amorphous SiO2 with 4.1×10¹⁴ OH/cm², reaction O-H* + SiH2I2 → O-SiH2I* + HI at a full inhibitor layer of (dimethylamino)trimethylsilane (bound by SiMe3(NMe2) + H* → SiC3H9* + C2H7N; 2.8 per nm²), 1.45 nm² cell, gas at 10 Pa by transition-state theory on HSE06-D3(BJ)//r2SCAN+rVV10 (remark: not checked against measurements; one patch of a glass that a learned potential made; the slab has a lower form; with estimated vibrations) -> log10 of the net rate per site in s⁻¹ at 250 °C, for this reaction in the absence of competing ones -10.9, log10 of the net rate per site in s⁻¹ at 400 °C, for this reaction in the absence of competing ones -8.7, log10 of the net rate per site in s⁻¹ at 550 °C, for this reaction in the absence of competing ones -7.3
clean ruthenium (0001) surface, RuO4 adsorbed on a full inhibitor layer of 1-hexyne (bound by BuCCH → C6H9* + ½ H2; 6.3 per nm²), 1.57 nm² cell by transition-state theory on optB88-vdW//r2SCAN+rVV10 (remark: not checked against measurements; its electronic state is in doubt; the adsorbed precursor is ionized, so this holds only at about one per cell; with estimated vibrations) -> Arrhenius parameter E_a of molecular desorption at 250 °C 0.76 eV, lg(k_des/s⁻¹), molecular desorption, T = 150 °C 6.3, lg(k_des/s⁻¹), molecular desorption, T = 250 °C 8.1, lg(k_des/s⁻¹), molecular desorption, T = 350 °C 9.2
unpassivated (010)-oriented NiSi (Pnma axes, with b the smallest lattice constant), reaction Mo(CO)6 → MoC5O5* + CO*, 1.13 nm² cell by optB88-vdW//r2SCAN+rVV10 (remark: not checked against measurements; the slab has a lower form) -> ΔE, separated reactants → adsorbed products -1.77 eV
clean tungsten (110) surface, HfCl4 adsorbed on a full inhibitor layer of octylphosphonic acid (bound by OctPO3H2 → PC8H18O3* + ½ H2; 5.4 per nm²), 1.48 nm² cell by r2SCAN+rVV10 (remark: not checked against measurements) -> molecular ΔE_ads (negative for binding) -0.47 eV